| compound | space group | functional | result |
|---|---|---|---|
| AlSb2Te2BrCl4 | C2/c, #15 | r2SCAN+rVV10 | aluminum 3p occupation number per atom 1.5; antimony 5s occupation number per atom 1.9; occupied Sb 5s band center relative to the valence band maximum -8.44 eV; antimony 5p occupation number per atom 2.6; tellurium 5s occupation number per atom 1.9; occupied Te 5s band center relative to the valence band maximum -10.86 eV |
| Ho6CoBi2 | P-62m | r2SCAN+rVV10 | holmium 5d occupation number per atom 2.1; occupied Ho 5d band centre relative to EF -1.69 eV; cobalt 3d occupation number per atom 7.8; occupied Co 3d band centre relative to EF -1.76 eV; bismuth 6s occupation number per atom 1.6; occupied Bi 6s band centre relative to EF -11.42 eV |
| Y-Sc-Pd-Zn compound YScPdZn | F-43m, #216 | r²SCAN | zinc 3d occupation number per atom 9.9; occupied Zn 3d band centre relative to EF -7.36 eV |
| KAgTeI6 | P312, #149 | r2SCAN+rVV10 | tellurium 5p occupation number per atom 3.2; iodine 5p occupation number per atom 5.3; occupied I 5p band center relative to the valence band maximum -1.72 eV |